Simulation summary

H-terminated Si(111) (one H per surface Si atom), reaction Si-H* + ZrCl4 → Si-ZrCl3* + HCl (ligand exchange on a hydrogen-ended surface), simulation box cross-sectional area: 1.15 nm2 / transition-state theory on RPBE//r2SCAN+rVV10 (remark: not checked against measurements) / log10(r/s⁻¹) per free site from the gas at 1 Torr and 100 °C -33.0 / log10(r/s⁻¹) per free site from the gas at 1 Torr and 200 °C -25.7 / log10(r/s⁻¹) per free site from the gas at 1 Torr and 300 °C -20.9 / log10(r/s⁻¹) per free site from the gas at 1 Torr and 400 °C -17.5